First-principles data

Calculations on PtPd₈As₂ (C2/m) with DFT-r2SCAN yield a ΔHf of -0.24 eV/atom.
Calculations on TaNi₇As₂ (I4/mmm) with MACE-MPA-0 (machine-learned potential) yield a bulk modulus K of 178 GPa.
With DD-RSH-CAM, we obtain for a neutral O vacancy defect (VO) (next to 1 Sn and 2 Zn) in Zn₄HfSnO₈ (P2/m) (28-atom cell) a calculated maximum bandgap in the neighbourhood of the Fermi energy of 3.699 eV and a calculated gap between the highest occupied and lowest unoccupied levels of 3.699 eV.
Calculations on a Hf-on-Al substitution (HfAl) in chalcopyrite AgAlTe₂ (1 in 10) with DFT-PBEsol (remark: doubtful: the moment doesn't fit the electron count, so bands are partly filled on this k-mesh) yield a net magnetic moment of the simulation cell (spin only) of 0.782 μB and a max. atomic spin moment ms of 0.370 μB.
With DFT-r2SCAN, we obtain for a neutral Hf vacancy defect (VHf) in La₂HfZrO₇ (Imma) (44-atom cell) a calculated maximum bandgap in the neighbourhood of the Fermi energy of 3.435 eV and a calculated gap between the highest occupied and lowest unoccupied levels of 0.100 eV.
Calculations on a (112̄0)-oriented CaY₃ surface (P6̄m2) (5.4 Å film) with HISS yield an E_vac − EF of 2.90 eV.
Calculations on C₃N₂H₄I (C2/m) with HSEsol yield a calculated electronic band gap of 3.84 eV.
With r²SCAN+rVV10, we obtain for PbZnSe₂ (P6₃mc) a ΔHf of -0.63 eV/atom.
Calculations on a (010)-oriented Sn₂BiSbTe₅ surface (Cm) (12.4 Å film) with DFT-HSE06 yield an electron affinity of 3.80 eV.
Calculations on a (101̄0)-oriented Mg₃Y₃PdCu₂ surface (P6̄2m) (12.8 Å film) with DFT-PBEsol yield an E_vac − EF of 3.20 eV.
With MS0, we obtain for a Li-on-Mg substitution (LiMg) in Mg₂AuAg (Fm3̄m) (1 in 16) (remark: doubtful: it includes the strain energy of another functional's geometry) a substitutional energy of 0.17 eV.
Calculations on a (110)-oriented V₃Mo₂Ru surface (P4/mmm) (8.5 Å film) with DFT-r2SCAN yield a surface formation energy of 2.92 J/m^2.
With DFT-r2SCAN, we obtain for a (100)-oriented AlBiO₄ surface (Cmmm) (6.5 Å film) a valence band maximum below the vacuum level of 7.49 eV.
Calculations on Sn substituting for Ga in Ti3GaCN (P-3m1) (1 in 8) with OFR2 yield a DOS near EF (about ±0.4 eV) of 0.408 states/eV per atom.
With DFT-r2SCAN, we obtain for a (112̄0)-oriented InAlSb₂ surface (R3m) (6.7 Å film) a surface formation energy of 0.55 J/m^2.
With DFT-r2SCAN, we obtain for a (110)-oriented K₂Li₂SnTe₄ surface (Fmm2) (17.3 Å film) a valence band maximum below the vacuum level of 5.67 eV.
With DFT-PBEsol, we obtain for MgCu₂SiS₂Se₂ (Fmm2) (remark: doubtful) a direction-averaged optical dielectric constant of 7.636 and an isotropically averaged refractive index n(λ → ∞) of 2.763.
With PET-OMat-S (machine-learned potential), we obtain for a Hg-on-Zn substitution (HgZn) in CdZnO₂ (P4̄m2) (1 in 8) a substitutional energy of 2.60 eV.
With DFT-r2SCAN, we obtain for a vanadium-on-Hf substitution (site 2 of 2) in Hf₅NbN₆ (R32) (1 in 20) a lattice constant a of 5.373 Å, a c of 16.32 Å, an average distance from the impurity site to the 6 nearest atoms of 2.205 Å and a volume change per atom of -0.986 %.
Calculations on Zr₆BSb₂ (P6̄2m) with DFT-r2SCAN yield a volume of 20.6 Å3/atom.
Calculations on AgZnPS₄ (I4̄) with DFT-PBEsol (remark: doubtful) yield a CBM effective mass of 0.36 m_0.
With DFT-HSE06, we obtain for a neutral Nb vacancy in Ta3Nb2W5 (P2/m) (40-atom cell) a DOS near EF (about ±0.4 eV) of 0.663 states/eV per atom.
With DFT-PBEsol, we obtain for a Fe-on-Co substitution (FeCo) (site 3 of 3) in Co₃NiSi₄ (P4/mmm) (1 in 12) a lattice constant a of 3.900 Å, a c of 5.596 Å, an average distance from the impurity site to the 8 nearest atoms of 2.407 Å and a volume change per atom of 0.086 %.
Calculations on a (001)-oriented CsTeSe₃ surface (P2₁/c) (19.6 Å film) with DFT (LDA) (remark: doubtful: it includes the strain energy of another functional's geometry) yield a surface formation energy of 0.19 J/m^2.